GAM gives the point defect As_Rh in CrRh3 [Pm-3m] (site fraction 1/24) (remark: doubtful: it includes the strain energy of another functional's geometry) a substitution energy of -0.92 eV.
r²SCAN+rVV10 gives the point defect Si_P in CaCu4P2 [R-3m] (site fraction 1/8) a substitution energy of 0.85 eV.
vdW-DF2 gives the point defect Ru_Si in AlB2-type yttrium disilicide (site fraction 1/16) (remark: doubtful: it includes the strain energy of another functional's geometry) a substitution energy of -2.45 eV.
PBEsol predicts that the point defect Zn_Pd in ordered NbPd2In0.5Ga0.5 [Pmmm] (site fraction 1/16) has a substitution energy of 0.90 eV.
r²SCAN-L gives the point defect Hf_Ta (3-fold site) in hexagonal perovskite Ba5Ta4O15 (site fraction 1/4) (remark: doubtful: it includes the strain energy of another functional's geometry) a substitution energy of 1.24 eV.
r²SCAN+rVV10 gives the point defect N_O (site 6 of 6) in SrO6Br2 [Cc] (site fraction 1/24) (remark: doubtful: it includes the strain energy of another functional's geometry) a substitution energy of 4.41 eV.
SCAN gives Hf substituting for Zr in Y4ZrSi3 [P-31m] (1 in 4) (remark: doubtful: it includes the strain energy of another functional's geometry) a substitution energy of 0.27 eV.
r2SCAN gives the point defect Si_Al (site 2 of 3) in ordered Ga0.625Al0.375As0.125Sb0.875 [Pmm2] (site fraction 1/6) (remark: doubtful) a substitution energy of 1.30 eV.
PET-OMat-S+D3(BJ) (machine-learned potential) gives the point defect In_Tl in ScTlGeBr6 [P312] (site fraction 1/6) a substitution energy of 0.47 eV.
PET-OMat-S (machine-learned potential) predicts that the point defect In_Sb in Sr2PtNSb [P4/mmm] (site fraction 1/6) has a substitution energy of 0.94 eV.
PBEsol predicts that Cs substituting for Rb (8-fold site) in Rb4CdCl6 [R-3c] (1 in 16) has a substitution energy of -0.08 eV.
MACE-MPA-0 (machine-learned potential) gives the point defect Sb_Sn in AgBiSnS4 [Imma] (site fraction 1/4) a substitution energy of 0.71 eV.
HSE06 predicts that Sn substituting for Al in V3Al [Pm-3n] (1 in 8) has a substitution energy of -0.29 eV.
PBEsol gives the point defect Cd_Zn in AgCuZnGeTe4 [I-4] (site fraction 1/5) a substitution energy of -0.02 eV.
r²SCAN+D3(BJ) gives the point defect Sb_Nb in Li2NbO3 [C2/m] (site fraction 1/6) a substitution energy of 5.04 eV.
TM predicts that the point defect Li_Ag (6-fold site) in Zr3Ag3S8 [R-3m] (site fraction 1/6) (remark: doubtful: it includes the strain energy of another functional's geometry) has a substitution energy of -2.36 eV.
PBEsol gives the point defect Cu_Pd (site 2 of 3) in YSc4Pd5 [P4/mmm] (site fraction 1/20) a substitution energy of 1.20 eV.
PET-OMat-S (machine-learned potential) gives Ba substituting for Sr in Sr2Au4AlSn3 [P-4m2] (1 in 6) a substitution energy of -0.09 eV.
r²SCAN+SOC predicts that Zn substituting for Cu in TiAgCu4 [F-43m] (1 in 16) (remark: doubtful: it includes the strain energy of another functional's geometry) has a substitution energy of -0.32 eV.
r²SCAN+SOC gives the point defect Bi_Sb in Zr3Ti3GaSb2 [P-62m] (site fraction 1/6) (remark: doubtful: it includes the strain energy of another functional's geometry) a substitution energy of 1.12 eV.
HSE06 predicts that B substituting for N (site 5 of 5) in Hf6Zr2CN7 [Pmmm] (1 in 14) has a substitution energy of 1.56 eV.
TM gives the point defect Pt_Pd in PdAuIn2 [P4/mmm] (site fraction 1/8) (remark: doubtful: it includes the strain energy of another functional's geometry) a substitution energy of 0.25 eV.
SOGGA predicts that Pb substituting for Al (next to 9 Al and 3 Cr) in CrAl5 [C2/c] (1 in 30) (remark: doubtful: it includes the strain energy of another functional's geometry) has a substitution energy of 2.29 eV.
r2SCAN gives the point defect Sc_Au in body-centered cubic gold (site fraction 1/32) (remark: doubtful) a substitution energy of -2.53 eV.